Simulation summary

With r2SCAN+rVV10, we obtain for a two-Al-backed O dangling-bond trap near the amorphous Al2O3/single-layer MoS2 interface (1.7 Å into the amorphous Al2O3 from interface 1, total charge 0, reaction: O-H + H′2 → O-H′ + HH′) (remark: one path at one site in one model; an end point may not be fully relaxed; the path dips below its start; not checked against measurements) an initial-state energy relative to the isolated neutral passivated site and gas-phase H2 of 0.16 eV.
With HSE06+D3(BJ), we obtain for an O dangling bond (one Hf back-bond) near the a-HfO2/1L-MoS2 interface (1.4 Å into the amorphous HfO2 from interface 1, total charge 0, reaction: O-H + H′2 → O-H′ + HH′) (remark: one path at one site in one model; not checked against measurements) an initial-state energy relative to the isolated neutral passivated site and gas-phase H2 of 0.20 eV and an EFS relative to isolated neutral passivated site + H2(g) of 0.20 eV.